DFT results

We ran PET-OMat-S (machine-learned potential) on a (0 0 1)-oriented MnP surface [Pnma, No. 62] (8.7 Å film) and found that its γ_surf is 1.87 J/m². We ran PBEsol on a (0 0 1)-oriented Hf3CN2 surface [Immm, No. 71] (9.6 Å film) and found that its γ_surf is 2.83 J/m². We ran r2SCAN+D3(BJ) on the (11-20) surface of BeSiP2 [R3m] (7.2 Å film) (remark: doubtful: it includes the strain energy of another functional's geometry) and found that its γ_surf is 1.21 J/m². When a (0001)-oriented Bi2O3 surface [R-3c, No. 167] (9.2 Å film) is calculated with PBE (remark: doubtful: it includes the strain energy of another functional's geometry), the γ_surf is 0.17 J/m². We ran PBE on the (0001) surface of α-Ga2O3 [R-3c] (6.7 Å film) (remark: doubtful: it includes the strain energy of another functional's geometry) and found that its γ_surf is 1.01 J/m². We ran MACE-MPA-0 (machine-learned potential) on a (0 1 0)-oriented ordered LiTa0.5Nb0.5N2 surface [C2/m, No. 12] (7.6 Å film) and found that its γ_surf is 1.72 J/m². When the (100) surface of GeSiO4 [C2] (4.2 Å film) is calculated with LAK (remark: doubtful: it includes the strain energy of another functional's geometry), the γ_surf is 0.62 J/m². When the (110) surface of chalcopyrite AgAlS2 [I-42d] (4.0 Å film) is calculated with PBEsol+D3(BJ) (remark: doubtful: it includes the strain energy of another functional's geometry), the γ_surf is 0.70 J/m². When a (0 1 0)-oriented TaWMo surface [Fmm2, No. 42] (6.8 Å film) is calculated with PET-OMAD-S (machine-learned potential), the γ_surf is 3.06 J/m². When the (001) surface of rock-salt BaO [Fm-3m] (14.0 Å film) is calculated with PBE (remark: doubtful: it includes the strain energy of another functional's geometry), the γ_surf is 0.30 J/m². When a (1 1 0)-oriented cubic CdS surface [F-43m, No. 216] (10.3 Å film) is calculated with r2SCAN, the γ_surf is 0.47 J/m². Experimentally, Mo (Im-3m) has a mean surface energy of 1.96 J/m² (at melting point). We ran PBE on a (1 1 1)-oriented Mo surface (6.3 Å film) and found that its γ_surf is 3.12 J/m². When the (010) surface of AgAlSSe [Cc] (4.2 Å film) is calculated with PET-MAD-S 1.6 (machine-learned potential), the γ_surf is 0.38 J/m². We ran MACE-MPA-0 (machine-learned potential) on a (1 0 0)-oriented ordered Cd0.4Hg0.6Se0.2Te0.8 surface [Imm2, No. 44] (9.1 Å film) and found that its γ_surf is 0.11 J/m². When a (1 0 0)-oriented FeB-type ZrGe surface (14.2 Å film) is calculated with LDA, the γ_surf is 2.40 J/m². We ran SCAN on the (110) surface of rock-salt SrS [Fm-3m] (16.9 Å film) (remark: doubtful: it includes the strain energy of another functional's geometry) and found that its γ_surf is 0.94 J/m². When a (1 0 0)-oriented LaRhGe3 surface [I4mm, No. 107] (6.6 Å film) is calculated with r2SCAN+rVV10 (remark: doubtful: it includes the strain energy of another functional's geometry), the γ_surf is 1.22 J/m². When a (0 1 0)-oriented PtNiGe2 surface [Pmn21, No. 31] (5.6 Å film) is calculated with RPBE (remark: doubtful: it includes the strain energy of another functional's geometry), the γ_surf is 1.21 J/m². When a (0 0 1)-oriented MoSi2-type FeAl2 surface (12.7 Å film) is calculated with PET-OMAD-S+D3(BJ) (machine-learned potential), the γ_surf is 1.97 J/m². We ran PBE on the (001) surface of MnZnTe2 [Pnnm] (6.3 Å film) (remark: doubtful: it includes the strain energy of another functional's geometry) and found that its γ_surf is 0.40 J/m². We ran PBEsol on a (10-10)-oriented Pb6SeTe5 surface [P-3m1, No. 164] (3.9 Å film) and found that its γ_surf is 0.47 J/m². We ran LDA on a (1 1 0)-oriented CoNiSi4 surface [I41/amd, No. 141] (7.6 Å film) (remark: doubtful: it includes the strain energy of another functional's geometry) and found that its γ_surf is 1.94 J/m². We ran PBEsol on a (0 1 0)-oriented ScAl2In3N6 surface [C2/m, No. 12] (4.7 Å film) and found that its γ_surf is 2.44 J/m². When the (110) surface of MoCrAl [I4mm] (4.3 Å film) is calculated with PBE (remark: doubtful: it includes the strain energy of another functional's geometry), the γ_surf is 2.15 J/m².